Computed values

gaseous CrO2H(NMe2), name: (dimethylamido)hydridodioxochromium; ωB97M-V//ωB97X-D3(BJ) (remark: not checked against measurements; the double hybrid and the other functionals disagree; spin-contaminated); anion vertical detachment energy: 3.09 eV
gaseous Mo(PMe3), name: (trimethylphosphine)molybdenum; PBE0-D3(BJ)//ωB97X-D3(BJ) (remark: not checked against measurements); anion vertical detachment energy (the anion is in loosely held pieces): 0.50 eV
gaseous Mg(OH)(dmap), name: (1-dimethylamino-2-propoxo)(hydroxo)magnesium; r2SCAN-D4//ωB97X-D3(BJ) (remark: not checked against measurements; the ion is at best metastable); anion vertical detachment energy: 0.66 eV
gaseous SiF3(iPr-amd), name: (N,N'-diisopropylacetamidinato)trifluorosilane; ωB97M-V//ωB97X-D3(BJ) (remark: not checked against measurements; the ion is at best metastable); anion vertical detachment energy: 1.33 eV
gaseous Cr(CO)5(NCMe), name: (acetonitrile)pentacarbonylchromium; B2GP-PLYP-D3(BJ)//ωB97X-D3(BJ) (remark: not checked against measurements; spin-contaminated); anion vertical detachment energy (the anion is in loosely held pieces): 2.41 eV
gaseous Cu(dmae)2, name: bis(2-dimethylaminoethoxo)copper; r2SCAN-D4//ωB97X-D3(BJ) (remark: not checked against measurements; the double hybrid and the other functionals disagree); anion vertical detachment energy (the anion is rearranged): 2.19 eV
gaseous Co2(CO)8, name: dicobalt octacarbonyl; r2SCAN-D4//ωB97X-D3(BJ) (remark: not checked against measurements); anion vertical detachment energy: 2.86 eV